DFT results

- elementary step Si₂H₆* → SiH₃SiH₂* + H* on the Ru(101̄5) surface precovered by 2.4 Me-amd nm⁻², 1.69 nm² cell, Me-amd: N,N'-dimethylacetamidinate: harmonic transition-state theory on r²SCAN+rVV10//rev-vdW-DF2 (remark: the same calculation in rev-vdW-DF2 missed its lab check on clean surfaces' barriers; an adsorbate has partly split; an adsorbed state may be short-lived; it may split as it lands) log10 of the forward rate constant in s⁻¹ (200 °C) 12.9, log10 of the forward rate constant in s⁻¹ (300 °C) 13.0, log10 of the forward rate constant in s⁻¹ (400 °C) 13.1
- reaction Mo(N(CH3)2)4* → Mo(N(CH3)2)3* + N(CH3)2* on Mo(110) precovered with 5.7 CH3 per nm², A = 1.75 nm²: harmonic transition-state theory on r²SCAN+rVV10//rev-vdW-DF2 (remark: the same calculation in rev-vdW-DF2 missed its lab check on clean surfaces' barriers; may be too fast, as any rise to the separated fragments isn't counted) log10 of the forward rate constant in s⁻¹ (200 °C) 7.8, log10 of the forward rate constant in s⁻¹ (300 °C) 8.6, log10 of the forward rate constant in s⁻¹ (400 °C) 9.2
- HCOOH* → HCOO* + H* on Ir(111) at an hfac precoverage of 1.9 nm⁻², 1.61 nm² cell, hfac: hexafluoroacetylacetonate: harmonic transition-state theory on RPBE//rev-vdW-DF2 (remark: the reactant is unbound in this method, so this means little) log10 of the forward rate constant in s⁻¹ (200 °C) 8.5, log10 of the forward rate constant in s⁻¹ (300 °C) 9.2, log10 of the forward rate constant in s⁻¹ (400 °C) 9.8
- the reaction N2O* → N2* + O* on Rh(111) precovered with 2.5 Me-amd per nm², 1.57 nm² cell, Me-amd: N,N'-dimethylacetamidinate: harmonic transition-state theory on optB88-vdW//rev-vdW-DF2 (remark: the same calculation in rev-vdW-DF2 missed its lab check on clean surfaces' barriers) log10 of the forward rate constant in s⁻¹ (200 °C) 12.5, log10 of the forward rate constant in s⁻¹ (300 °C) 12.5, log10 of the forward rate constant in s⁻¹ (400 °C) 12.6, log10 of the backward rate constant in s⁻¹ (300 °C, per site at unit coverages) -8.6, log10 of the reaction probability per collision from the gas (300 °C, if the layer doesn't block it) 0.0